Computed values

Within r2SCAN, MgZn₃Ga (P2₁/m) is found to have a bulk resistivity times mean free path along the axis where the product is largest of 19.6 ×10⁻¹⁶ Ω m². WFe₃ (Immm) was studied in r2SCAN, where its W 5d orbital occupancy per atom equals 5.1, its DOS-weighted average of E − EF over occupied W 5d states equals -3.32 eV, its Fe 3d orbital occupancy per atom equals 6.7 and its DOS-weighted average of E − EF over occupied Fe 3d states equals -2.73 eV. YPuO₅ (C2/c) was studied in r2SCAN, where its E_above_hull equals 107 meV/atom, its cohesive energy (E_coh) equals 5.99 eV/atom, its ρ_calc equals 6.44 g/cc and its formation energy with SOC equals -3.001 eV/atom. Within r2SCAN+U, CrSn₂O₅ (P-1) is found to have a K/μ of 2.91, a longitudinal elastic wave velocity (vl) of 6.06 km/s, a transverse elastic wave velocity vt of 2.94 km/s, a vm of 3.30 km/s, a θD of 426 K and a minimum lattice thermal conductivity κ_min of 1.2 W m-1 K-1. CsRbNpBr₆ (P-31c) was studied in r2SCAN+rVV10, where its on-site magnetic moment m_Np equals 2.97 μB. Ti3ON (R3c) was studied in r2SCAN, where its imaginary dielectric function ε2 (interband only) at 0.5 eV equals 24, its imaginary dielectric function ε2 (interband only) at 0.75 eV equals 33, its imaginary dielectric function ε2 (interband only) at 1 eV equals 41, its imaginary dielectric function ε2 (interband only) at 1.25 eV equals 34, its imaginary dielectric function ε2 (interband only) at 1.5 eV equals 26 and its imaginary dielectric function ε2 (interband only) at 2 eV equals 18. Within r2SCAN, Ta₄C₃N (Pm-3m) is found to have a 11 component of the elastic stiffness tensor in Voigt notation of 755 GPa, a 12 component of the elastic stiffness tensor in Voigt notation of 139 GPa and a 44 component of the elastic stiffness tensor in Voigt notation of 166 GPa. LaMgSi₂ (I4₁/amd) was studied in r2SCAN (remark: metallic, and in good metals electrons carry most of the heat), where its Wiedemann–Franz electronic thermal conductivity at 300 K equals 26 W m-1 K-1, its K/μ equals 1.29, its longitudinal elastic wave velocity (vl) equals 6.00 km/s, its transverse elastic wave velocity vt equals 3.71 km/s, its vm equals 4.09 km/s, its θD equals 437 K and its minimum lattice thermal conductivity κ_min equals 0.96 W m-1 K-1. Within r2SCAN+rVV10, C₁₂H₁₆B₂Mg (P2₁/c) is found to have a V/N of 9.5 Å³ per atom. Ba₂I₃Br (C2/m) was studied in r2SCAN+SOC, where its valence-band spin splitting Δv equals 0.00 meV, its spin-splitting coefficient αVB equals 0.00 eV Å, its SOC-induced conduction-band spin splitting equals 0.00 meV and its spin-splitting coefficient α for conduction electrons equals 0.00 eV Å. Within r2SCAN+rVV10, CsNaZrTe₃ (Cmcm) is found to have a tellurium 5p band centre (filled states only, valence band top at zero) of -1.58 eV. Within r2SCAN, Rh2CuSi (Fm-3m) is found to have a reflectance at a wavelength of 450 nm of 48 %, a reflectance at a wavelength of 550 nm of 56 %, a reflectance at a wavelength of 633 nm of 56 % and a reflectance at a wavelength of 650 nm of 55 %. Ca₂LaS₃ (Immm) was studied in r2SCAN, where its plasma energy ħω_p equals 3.56 eV, its √⟨v_F²⟩ equals 5.99 ×10⁵ m/s, its interconnect figure of merit ρλ equals 24.0 ×10⁻¹⁶ Ω m², its ωp,min equals 3.35 eV, its highest plasma frequency ωp in any direction equals 3.67 eV and its best-axis ρλ equals 22.4 ×10⁻¹⁶ Ω m². C4H2O4N2 (P21/c) was studied in HSE06, where its theoretical energy gap equals 3.78 eV. Ti₆O (P-31m) was studied in r2SCAN, where its imaginary dielectric function ε2 (interband only) at 0.5 eV equals 48, its imaginary dielectric function ε2 (interband only) at 0.75 eV equals 42, its imaginary dielectric function ε2 (interband only) at 1 eV equals 37, its imaginary dielectric function ε2 (interband only) at 1.25 eV equals 32, its imaginary dielectric function ε2 (interband only) at 1.5 eV equals 30 and its imaginary dielectric function ε2 (interband only) at 2 eV equals 26. Within r2SCAN+U+rVV10, CsCd2MnBr8 (P-1) is found to have a principal component of the electric field gradient at the cesium site of 6.69 ×10²¹ V/m², a Cs quadrupolar asymmetry parameter ηQ of 0.48, an absolute value of eQV_zz/h at the cesium nucleus of 0.555 MHz, a highest-frequency Cs NQR line of 0.116 MHz, a principal component of the electric field gradient at the cadmium site of -5.81 ×10²¹ V/m² and a Cd quadrupolar asymmetry parameter ηQ of 0.46.